Computed values

Compound & System & Functional & Remark & Result \\
\hline
gaseous MoCl3I⁻ & quartet, anion of: trichloroiodomolybdenum & ωB97X-D3(BJ) & - & zero-point energy 0.103 eV; harmonic frequency of the softest vibrational mode 45 1/cm; highest vibrational frequency in the harmonic approximation 396 1/cm \\
gaseous SiMe3(iBu)⁺ & doublet, cation of: isobutyltrimethylsilane & ωB97X-D3(BJ) & - & zero-point energy 6.323 eV \\
gaseous Ge(NH2)⁻ & triplet, anion of: amidogermanium & ωB97X-D3(BJ) & - & zero-point energy 0.649 eV \\
gaseous Sn(OMe)4 & name: tetramethoxotin & ωB97X-D3(BJ) & - & zero-point energy 4.554 eV \\
gaseous CuCp2⁻ & singlet, rearranged, anion of: bis(cyclopentadienyl)copper & ωB97X-D3(BJ) & - & zero-point energy 4.455 eV \\
gaseous Li(allyl)⁻ & doublet, anion of: (allyl)lithium & ωB97X-D3(BJ) & more diffuse functions might bind the anion more & zero-point energy 1.861 eV \\
gaseous HfF3(OH) & name: trifluoro(hydroxo)hafnium & ωB97X-D3(BJ) & - & zero-point energy 0.495 eV; harmonic frequency of the softest vibrational mode 161 1/cm; highest vibrational frequency in the harmonic approximation 4028 1/cm \\
gaseous TeH(OMe)⁻ & doublet, anion of: hydrido(methoxo)tellurium & ωB97X-D3(BJ) & - & zero-point energy 1.232 eV; harmonic frequency of the softest vibrational mode 122 1/cm; highest vibrational frequency in the harmonic approximation 2910 1/cm \\
gaseous Si(OMe)2(OiPr) & name: isopropoxodimethoxosilicon & ωB97X-D3(BJ) & - & zero-point energy 5.040 eV \\
gaseous PtMe(cod)⁻ & singlet, rearranged, anion of: (1,5-cyclooctadiene)(methyl)platinum & ωB97X-D3(BJ) & - & zero-point energy 5.886 eV \\
gaseous Hf(EtCp)(NMe2)⁺ & doublet, rearranged, cation of: (dimethylamido)(ethylcyclopentadienyl)hafnium & ωB97X-D3(BJ) & - & zero-point energy 6.098 eV \\
gaseous SiOF2⁺ & doublet, cation of: difluorooxosilicon & ωB97X-D3(BJ) & - & zero-point energy 0.251 eV \\
gaseous GeF(OH)3 & name: fluorotrihydroxygermane & ωB97X-D3(BJ) & - & zero-point energy 1.190 eV; harmonic frequency of the softest vibrational mode 78 1/cm; highest vibrational frequency in the harmonic approximation 3898 1/cm \\
gaseous Mo(NH3)⁺ & sextet, cation of: amminemolybdenum & ωB97X-D3(BJ) & - & zero-point energy 1.047 eV; harmonic frequency of the softest vibrational mode 372 1/cm; highest vibrational frequency in the harmonic approximation 3560 1/cm \\
gaseous BMe⁺ & doublet, cation of: methylboron & ωB97X-D3(BJ) & - & zero-point energy 0.956 eV; harmonic frequency of the softest vibrational mode 618 1/cm; highest vibrational frequency in the harmonic approximation 3084 1/cm \\
gaseous SnHEt⁺ & doublet, cation of: ethylhydridotin & ωB97X-D3(BJ) & - & zero-point energy 1.898 eV \\
gaseous dmp⁺ & singlet, rearranged, cation of: 3-dimethylaminopropyl radical & ωB97X-D3(BJ) & - & zero-point energy 4.605 eV \\
gaseous AlMe(OH)⁻ & singlet, anion of: hydroxo(methyl)aluminium & ωB97X-D3(BJ) & - & zero-point energy 1.288 eV; harmonic frequency of the softest vibrational mode 50 1/cm; highest vibrational frequency in the harmonic approximation 3915 1/cm \\
gaseous GeMe3(SMe)⁺ & doublet, cation of: (methanethiolato)trimethylgermane & ωB97X-D3(BJ) & - & zero-point energy 4.065 eV \\
gaseous Zn(OH)(hfac) & name: (hexafluoroacetylacetonato)(hydroxo)zinc & ωB97X-D3(BJ) & - & zero-point energy 2.208 eV \\
gaseous CCl2Br2⁻ & doublet, anion of: dibromodichloromethane & ωB97X-D3(BJ) & - & zero-point energy 0.189 eV; harmonic frequency of the softest vibrational mode 60 1/cm; highest vibrational frequency in the harmonic approximation 820 1/cm \\
gaseous GaMe2(NSi2H6)⁺ & doublet, cation of: (disilylamido)dimethylgallium & ωB97X-D3(BJ) & - & zero-point energy 3.485 eV \\
gaseous Te(OH)(OEt)⁺ & doublet, cation of: ethoxo(hydroxo)tellurium & ωB97X-D3(BJ) & - & zero-point energy 2.282 eV \\
gaseous Zr(OEt)2 & name: diethoxozirconium & ωB97X-D3(BJ) & a ground state's spin is unsure & zero-point energy 3.835 eV \\